Crystal & Space group & System & Theory & Remark & Result \\
\hline
β-trisilicon tetranitride & - & Mg-for-Si substitution complexed with a missing N atom, charge -2, spin 1/2, on the N site with 3 Si at a mean 1.73 Å, about Cs symmetry, nucleus: N with 3 Si at 1.72 to 1.77 Å, 3.59 Å from the atom with the most spin, mean of 2 alike & PBEsol on HSE06 geometries & - & isotropic ¹⁴N hfcc 10.8 MHz; ¹⁴N anisotropic hyperfine constant b (A∥ = a + 2b) 0.84 MHz; e²Qq/h (¹⁴N) -2.13 MHz; atomic spin population (Voronoi partitioning) 0.018 electrons \\
wurtzite GaN & P63mc & B on Ga's site next to interstitial N, charge 0, spin 1/2, about Cs symmetry, nucleus: N with 1 N at 1.35 Å, 1 B at 1.50 Å and 1 Ga at 2.17 Å, part of the defect and with the most spin & r²SCAN on HSE06 geometries & in a test radical the isotropic part was over 25% off the all-electron value & isotropic ¹⁴N hfcc 44.5 MHz; ¹⁴N anisotropic hyperfine constant b (A∥ = a + 2b) 33.3 MHz \\
aluminium nitride (AlN) & - & native N interstitial, charge -2, spin 1/2, about Cs symmetry, nucleus: N with 4 Al at 1.75 to 1.97 Å, with the most spin & DD-PBE0 on HSE06 geometries & this charge is never the stable one & isotropic ¹⁴N hfcc 45.2 MHz; ¹⁴N anisotropic hyperfine constant b (A∥ = a + 2b) 23.6 MHz; e²Qq/h (¹⁴N) 2.23 MHz; atomic spin population (Voronoi partitioning) 0.428 electrons \\
sinoite (disilicon dinitride oxide) & - & B-for-Si substitution, charge +1, spin 1, about C1 symmetry, nucleus: N with 1 B at 1.63 Å and 2 Si at 1.82 Å, with the most spin & HSE06 & - & isotropic ¹⁴N hfcc 16.2 MHz; ¹⁴N anisotropic hyperfine constant b (A∥ = a + 2b) 19.3 MHz; e²Qq/h (¹⁴N) 3.91 MHz; η 0.12; atomic spin population (Voronoi partitioning) 0.814 electrons; s-orbital spin population in the atom's PAW sphere 0.022 electrons \\
c-boron nitride & - & boron–nitrogen divacancy, charge +1, spin 1/2, about Cs symmetry, nucleus: N with 3 B at 1.47 to 1.50 Å, 2.74 Å from the atom with the most spin, mean of 2 alike & DD-PBE0 on HSE06 geometries & - & isotropic ¹⁴N hfcc 12.7 MHz; ¹⁴N anisotropic hyperfine constant b (A∥ = a + 2b) 5.37 MHz; e²Qq/h (¹⁴N) -2.19 MHz; atomic spin population (Voronoi partitioning) 0.096 electrons \\